- Pt: BLYP spin moment of Pt 0.00 μB